First-principles data

Formula & Symmetry & System & Functional & Remark & Result \\
\hline
gaseous TiF4(C2H4) & - & - & PBE0-D3(BJ) & - & total dipole moment 1.75 D; HOMO eigenvalue -8.66 eV; calculated frontier orbital energy gap 5.89 eV; ZPE correction to the electronic energy 163.5 kJ/mol; standard molar entropy at 298 K 416 J/(mol K); harmonic ν̃ of the most intense IR band 794 1/cm \\
a-InGaZnO4 obtained at a quenching rate of 3 K ps⁻¹ & - & hydroxyl's H at an O vacancy holding two H (charge +2) & r2SCAN meta-GGA & such values missed their lab check, which had only other elements; a learned potential made the glass; some sites include a lasting rearrangement of the glass & unsigned quadrupolar coupling C_Q of the ²H nucleus, average of 7 sites 0.251 MHz; smallest ²H NMR quadrupolar coupling magnitude C_Q in a set of 7 sites 0.196 MHz; largest absolute ²H quadrupole coupling constant C_Q among 7 sites 0.295 MHz; ²H NQCC (C_Q) magnitude scatter (1σ, N = 7 sites) 0.033 MHz \\
NH3 on β-Si3N4(0001) (6.0 F/nm², 6.0 NH/nm²) & - & adsorbed as the whole molecule, 0.67 per square nanometre & rev-vdW-DF2//r2SCAN+rVV10 & not checked against measurements & adsorbate binding energy E_b (more negative = stronger binding) -0.39 eV \\
Mo impurity at the Sigma 11 (113) symmetric tilt boundary about [1-10] in fcc Ir & - & most energetically favourable site, 1 impurity atom per 0.86 nm² & r2SCAN meta-GGA & - & solute-to-nearest-Ir distance for the Mo solute 2.64 Å; net Bader charge of the Mo solute 1.23 e; atomic volume of the Mo solute (Voronoi) 14.0 Å³ \\
amorphous oxide of In and Ga in the atomic ratio 1:5 & - & O atom (of a hydroxyl; neighbours Ga at 1.87 Å (which has 5 O), In at 2.19 Å (5 O); H at 0.978 Å; 0.98 Å from the defect) at interstitial H (charge +1; as a hydroxyl; nearest metals Ga at 2.4 Å, Ga at 2.5 Å, In at 2.7 Å, Ga at 2.8 Å and Ga at 3.0 Å) & HSE06 on r2SCAN geometries & such values missed their lab check; a learned potential made the glass & ¹⁷O NMR quadrupolar coupling parameter C_Q 6.45 MHz; EFG asymmetry parameter η 0.72 \\
dissociative electron capture by gaseous SiF3(NH3) to form the SiF3⁻ anion and neutral NH3 & - & - & PBE0-D3(BJ)//ωB97X-D3(BJ) & not checked against measurements & thermodynamic threshold (T = 0 K) -1.79 eV \\
Al-terminated D022 Al3Nb(001) with a flat, clean surface & - & primitive in-plane cell & r2SCAN meta-GGA & - & top-layer relaxation (negative inward) -1.9 % \\
Al3Sc & Pm-3m & one S atom captured by the Sc monovacancy, 4 Al and 1 Sc around the sulfur atom & r2SCAN meta-GGA & - & q_Bader(S) -2.03 e; V_Bader(S) 24.3 Å³ \\
gaseous NbCl5(AsH3) & - & name: (arsine)pentachloroniobium & r2SCAN-D4//ωB97X-D3(BJ) & not checked against measurements & ionization energy without geometry relaxation 9.87 eV; VEA 2.38 eV; adiabatic electron affinity 2.82 eV; anion VDE 2.97 eV \\
a-InGaZnO (In:Ga:Zn = 3:1:2) & - & O atom (bonded to 4 In at 2.10 to 2.30 Å), pristine, quenched model 2 & r2SCAN with semicore states & such values missed their lab check; a learned potential made the glass & ¹⁷O NMR quadrupolar coupling parameter C_Q 1.54 MHz \\
gas-phase reaction MoOF4 + SiH(OSiH3)3 → MoH(OSi(OSiH3)3)F4 & - & second reactant: a molecular model of a hydride; surface modeled: silica & ωB97X-D3(BJ) & - & Hirshfeld charge at the Mo center of the product 1.02 e; reaction-centre Si charge in the product by Hirshfeld partitioning 0.62 e \\
wurtzite Al0.75Sc0.25N containing 8.33 at.% yttrium relative to total cations & - & σ = 0, single SQS configuration, Al32Sc12Y4N48 & DFT-LDA & not checked against measurements & a-axis lattice constant 3.266 Å; lattice constant c 4.963 Å \\